| crystal | space group | case | functional | remark | result |
|---|---|---|---|---|---|
| OZn | - | substitutional gold on the zinc site (Au_Zn), minimum-energy configuration at every charge state | DD-r2SCAN | not checked against measurements | relaxation volume (charge -1, Fermi level at the valence band top) 8.6 Å³; relaxation volume (charge -1, Fermi level at the conduction band bottom) 6.1 Å³; slope of the formation energy with tensile biaxial strain in the (001) plane (charge -1, Fermi level at the valence band top) -101 meV/%; slope of the formation energy with tensile strain under uniaxial stress along [100] (charge -1, Fermi level at the valence band top, minimum over orientations) -38 meV/%; slope of the formation energy with tensile strain under uniaxial stress along [100] (charge -1, Fermi level at the valence band top, maximum over orientations) -22 meV/% |
| VN | P-6m2 | Ir migration by the vacancy mechanism, on V's site, paired with a vacancy of V | DFT (r2SCAN) | not checked against measurements; activation energies built on it missed their lab check | migration barrier (along [001]) 3.04 eV; upper bound on the migration barrier (in all three dimensions) 3.30 eV; top of the highest hop in which the guest moves (above the lowest guest-vacancy pair) 0.88 eV |
| a-In-Ga-O (cation ratio In:Ga = 2:1) | - | In atom (bonded to 6 O; 3.17 Å from the defect) at interstitial H (charge -1; as H on metal; nearest metals In at 1.8 Å, Ga at 2.5 Å, Ga at 2.8 Å, Ga at 2.9 Å and Ga at 3.0 Å) | LAK on r2SCAN geometries | such values missed their lab check, which had only other elements; a learned potential made the glass; usually not the lowest form at this charge; includes a lasting rearrangement of the glass | quadrupole coupling C_Q of ¹¹⁵In 155 MHz |
| amorphous SiOCN network in which 11% of the atoms are hydrogen (simulation cell Si40O40N18C10H14) | - | reaction Si-C + HCl → Si-Cl + H-C of one molecule with one Si-C bond, for one typical 1.88 Å Si–C bond, with the attacked Si bonded to 2 O, 1 N and 1 C, and the leaving C to 4 Si at 105°, 111° and 122° to the bond | PBE0-D3(BJ) on r2SCAN+rVV10 geometries | the glass is a bond-switching model | calculated gap of the cell at Γ (before the molecule comes) 6.67 eV; calculated gap of the cell at Γ (with the molecule beside it, before it reacts) 6.73 eV; calculated gap of the cell at Γ (in the product) 6.55 eV |
| In_4 on clean β-Si3N4(0001) | - | unreacted on the surface | DFT-PBEsol | the same calculation in r2SCAN+rVV10 missed its lab check; the surface is metastable, as it has a lower form | energy of the heaped or upright form less the flat-lying form 0.69 eV |
| SiH2Cl2/a-Ta2O5 with 4.7 surface OH groups per nm² | - | not dissociated, surface concentration 0.79E14 cm-2 | RPBE-D3//r2SCAN+rVV10 | not checked against measurements; one small patch, and a learned potential made the glass; the surface is metastable, as it has a lower form; at best metastable, as a reacted form is lower in r2SCAN+rVV10 | adsorption energy (negative if bound) -0.79 eV |
| amorphous In-Ga-Zn-O (In:Ga:Zn = 1:4:1) | - | 102 O atoms, quenched structure 6, no defects | DFT (r2SCAN) | such values missed their lab check; a learned potential made the glass | mean size of the quadrupole coupling C_Q of ¹⁷O (over all) 4.87 MHz; mean size of the quadrupole coupling C_Q of ¹⁷O (over the 86 bonded to 3 metals) 5.17 MHz; mean size of the quadrupole coupling C_Q of ¹⁷O (over the 14 bonded to 4 metals) 2.96 MHz |
| amorphous Ta45C30N25 | - | melt-quenched | DFT-PBEsol | some light atoms bonded to each other; a learned potential made the glass | shortest distance from N to the nearest N 2.45 Å; shortest distance from N to the nearest C 1.45 Å; shortest distance from N to the nearest Ta 1.90 Å; shortest distance from C to the nearest C 1.37 Å; shortest distance from C to the nearest Ta 2.00 Å; shortest distance from Ta to the nearest Ta 2.73 Å |
| amorphous In-Ga-Zn oxide (In:Ga:Zn = 2:1:3) | - | O atom (bonded to 2 In and 1 Ga at 1.89 to 2.30 Å), defect-free, quenched sample 3 | HSE06 on r2SCAN geometries | such values missed their lab check; a learned potential made the glass | quadrupole coupling C_Q of ¹⁷O 5.26 MHz |
| Si | - | substitutional selenium next to substitutional tin (Se_Si–Sn_Si), charge +1, spin 1/2, about C3v symmetry, nucleus: Si with 4 Si at 2.35 to 2.36 Å, 3.7 Å from the atom with the most spin, mean of 6 alike | DD-PBE0 on HSE06 geometries | probably depends on the cell's size | net spin on the atom (in its Voronoi cell) 0.012 electrons |
| (0001) surface of α-Al2O3, hydroxylated with 15.3 bridging OH per nm² | - | reaction O-H* + (O)2SiH2* → (O)3SiH* + H2 (later ligand exchange; following O-H* + SiH2Cl2 → O-SiH2Cl* + HCl and then O-H* + O-SiH2Cl* → (O)2SiH2* + HCl; the grafted Si is bonded to two O of the surface), cell area 1.37 nm² | HSE06-D3(BJ)//r2SCAN+rVV10 | - | calculated gap of the thin slab with its surface states (before the step) 5.87 eV; highest occupied level of the slab (before the step, relative to vacuum) -6.71 eV; lowest unoccupied level of the slab (before the step, relative to vacuum) -0.84 eV; calculated gap of the thin slab with its surface states (at the transition state) 5.05 eV; calculated gap of the thin slab with its surface states (after the step, with any gaseous product gone) 6.17 eV; highest occupied level of the slab (after the step, with any gaseous product gone, relative to vacuum) -6.88 eV |
| HF(ads) → F(ads) + H(ads) on Al3Ti(110) (Al termination) with 15.0 F nm⁻² preadsorbed | - | supercell area of 1.4 nm² | harmonic transition-state theory on r2SCAN+rVV10//rev-vdW-DF2 | the same calculation in rev-vdW-DF2 missed its lab check on clean surfaces' barriers; the surface itself rearranges; the layer rearranges into a lower form than its reference; the layer has a lower arrangement that the search missed; the barrier may be too high, as the path starts above the reactants' lowest state; counts from the reactant's rearranged layer; the top may be too high, as its layer is in a higher form than the reactant's; may include a further rebuilding of the surface; a lower path, on which other bonds change too, may exist; the saddle is mainly another motion than the bond's breaking | log10 of the forward rate constant in s⁻¹ (200 °C) -6.6; log10 of the forward rate constant in s⁻¹ (300 °C) -3.5; log10 of the forward rate constant in s⁻¹ (400 °C) -1.4 |